Relaxed structures from a DFT study of Os on Ti's site in TiO2 (P42/mnm)

They can include metastable forms, forms that only their symmetry keeps from distorting, and reference structures, such as a clean host or a free molecule. Many lattices were held, and may come from another functional. Learned potentials proposed many of the starting structures, and made any amorphous part.

A supercell with the defect (96 O, 1 Os and 47 Ti atoms, charge +3, net moment 1 μB), relaxed in HSE06:
144
Lattice="0 9.1924 8.8595 9.1924 0 -8.8595 0 9.1924 -8.8595" pbc="T T T"
O 7.797 7.798 -14.784
O 8.298 5.495 -13.285
O 5.495 8.299 -13.284
O 8.301 10.084 -13.289
Ti 6.923 6.928 -13.24
Ti 9.172 4.604 -11.81
O 7.793 7.794 -11.809
Ti 4.617 9.18 -11.813
O 5.998 10.601 -11.813
O 7.783 12.386 -11.813
O 8.295 5.488 -10.34
Ti 6.885 6.88 -10.317
O 5.488 8.296 -10.339
O 3.686 10.09 -10.327
O 8.302 10.083 -10.335
Ti 6.883 11.508 -10.335
O 5.484 12.901 -10.334
O 8.296 14.699 -10.327
O 7.78 3.194 -8.859
Ti 4.596 4.593 -8.857
O 5.994 5.994 -8.859
O 3.195 7.779 -8.859
O 7.785 7.785 -8.86
Ti 4.591 9.217 -8.858
Ti 9.19 9.192 -8.862
O 6 10.6 -8.86
O 7.784 12.384 -8.859
Ti 9.176 13.822 -8.858
O 8.313 0.877 -7.447
Ti 6.834 2.353 -7.386
O 5.483 3.708 -7.383
O 3.709 5.484 -7.384
O 8.295 5.489 -7.379
Ti 2.367 6.842 -7.386
Ti 6.889 6.878 -7.401
O 0.877 8.314 -7.448
O 5.488 8.297 -7.379
O 3.687 10.089 -7.391
O 8.302 10.084 -7.385
Ti 6.889 11.513 -7.384
O 5.485 12.901 -7.385
O 8.296 14.699 -7.391
Ti 2.357 11.548 -7.31
Ti 6.832 16.05 -7.303
O 6.012 1.403 -5.912
O 3.189 3.191 -5.898
O 7.79 3.179 -5.913
Ti 4.598 4.596 -5.865
Ti 9.179 4.613 -5.902
O 1.403 6.012 -5.912
O 6.002 6.002 -5.898
O 3.179 7.789 -5.912
O 7.793 7.794 -5.91
Ti 4.619 9.186 -5.908
O 1.394 10.586 -5.925
O 5.998 10.601 -5.906
O 3.192 12.385 -5.907
O 7.784 12.387 -5.907
Ti 4.596 13.79 -5.916
O 5.999 15.194 -5.907
Ti 0.004 9.2 -5.789
Ti 6.921 6.932 -4.479
Ti 6.89 2.304 -4.433
O 5.486 3.708 -4.424
O 3.706 5.485 -4.424
O 8.298 5.495 -4.434
Ti 2.295 6.885 -4.437
O 0.89 8.301 -4.43
O 5.496 8.298 -4.435
O 3.696 10.086 -4.425
O 8.3 10.084 -4.431
Ti 2.269 11.459 -4.381
Ti 6.882 11.49 -4.422
O 0.893 12.89 -4.425
O 5.485 12.9 -4.435
O 3.706 14.678 -4.435
Ti 2.301 16.083 -4.425
O 3.193 3.192 -2.953
O 1.408 5.999 -2.954
O 6 6.001 -2.952
O 3.194 7.784 -2.954
Ti 4.56 9.191 -2.951
O 1.398 10.591 -2.95
O 3.19 12.383 -2.961
Ti 0.012 13.777 -2.954
Ti 4.595 13.79 -2.995
O 6.001 15.194 -2.961
Ti 4.594 4.599 -2.945
O 7.798 7.798 -2.935
Ti 0 9.191 -2.884
O 6.013 10.596 -2.948
O 7.789 12.372 -2.947
O 1.402 15.205 -2.947
O 3.179 16.982 -2.947
Ti 2.361 2.349 -1.552
Ti 6.838 6.847 -1.555
O 0.896 3.686 -1.468
O 3.706 5.484 -1.475
Ti 2.3 6.87 -1.473
O 0.89 8.301 -1.475
O 5.505 8.295 -1.467
O 3.703 10.088 -1.48
Ti 2.299 11.507 -1.459
Ti 6.822 11.544 -1.473
O 0.896 12.896 -1.48
O 5.482 12.9 -1.476
O 3.709 14.676 -1.476
Ti 2.365 16.027 -1.471
O 8.314 10.068 -1.412
O 0.877 17.506 -1.411
O 1.3 1.301 0.002
O 3.167 3.167 0
Ti 0.014 4.564 0.001
Ti 4.609 4.607 -0.001
O 1.408 6.001 0
O 6.023 6.022 0
O 3.191 7.785 0
O 7.889 7.891 0.002
Ti 4.6 9.172 0
O 1.406 10.6 0
O 5.997 10.605 0
O 3.197 12.391 0
O 1.412 15.189 0
O 0.897 3.686 1.468
O 3.707 5.485 1.474
Ti 2.311 6.879 1.477
O 0.89 8.302 1.474
O 5.505 8.295 1.466
O 3.703 10.089 1.48
Ti 2.299 11.509 1.458
O 0.896 12.897 1.48
Ti 0.001 9.192 2.879
O 1.398 10.592 2.95
O 1.408 5.999 2.953
O 3.193 7.784 2.953
Ti 4.569 9.213 2.957
Ti 0.003 13.779 2.953
O 0.891 8.301 4.428
O 3.697 10.086 4.425
Ti 2.259 11.469 4.379
O 0.893 12.888 4.425
Ti 0.002 9.198 5.784
O 1.393 10.586 5.926
Os 0.001 9.191 8.858
